r2SCAN run on TiVC₂ (space group R3̄m), isolated Br solute atom finished: heat of solution of Br on C's site = 3.33 eV, heat of solution of Br on C's site at saturation = 4.68 eV, change of volume by one atom of Br on C's site = 15.9 Å³